Compound; Space group; Functional; Remark; Result; measured
Cs2GdYTe4; P-3m1; r2SCAN+rVV10; -; magnetic moment 0.00 μB per atom; -
Na2Mg3F8; C2/m; r²SCAN; -; volume 12.4 Å³ per atom; -
Y5Sn2Sb2; Cmce; r2SCAN+rVV10; -; "plasma frequency 1.71 eV; rms Fermi velocity 2.38 ×10⁵ m/s; resistivity times mean free path 45.3 ×10⁻¹⁶ Ω m²; lowest plasma frequency 1.07 eV; highest plasma frequency 2.00 eV; resistivity times mean free path along best axis 34.0 ×10⁻¹⁶ Ω m²"; -
SiSeS; Cmmm; HSE; -; calculated band gap 3.04 eV; -
Ca2NdBiO6; R3; HSE; 4f levels left out; calculated band gap 3.66 eV; -
Ag2In2GeS6; Cc; r²SCAN; -; "elastic constant (C11) 67.1 GPa; elastic constant (C12) 28.9 GPa; elastic constant (C13) 20.4 GPa; elastic constant (C22) 52.4 GPa; elastic constant (C23) 25.7 GPa; elastic constant (C33) 62.5 GPa"; -
magnesium selenide; P63/m; r2SCAN+rVV10; -; formation energy -1.35 eV per atom; MgSe (NaCl type (B1), Fm-3m): formation enthalpy = -272 kJ/mol (298 K)
Ca3Ag2Zn2P4; P-3m1; r²SCAN; -; bulk modulus 70 GPa; -
ScZrCoRu; F-43m; r²SCAN; -; "mean Bader basin volume (Sc) 10.2 Å³; mean Bader basin volume (Zr) 13.9 Å³; mean Bader basin volume (Co) 17.7 Å³; mean Bader basin volume (Ru) 23.9 Å³"; -
Ce2SiBr2; R-3m; HSE; -; calculated least direct gap 0.78 eV; -
TiIr; Pm-3m; r²SCAN; -; density 13.3 g/cm³; -
Cu3Ag; C2/m; r²SCAN; -; volume 12.9 Å³ per atom; -